A P-site vacancy in indium aluminum phosphide InAl2P3 [Cc] (4a (0.14, 0.09, 0.39), allowed μi giving the lowest defect ΔHf) was studied in r2SCAN with HSE06 band edges, where its formation energy with the Fermi level at midgap equals 2.55 eV.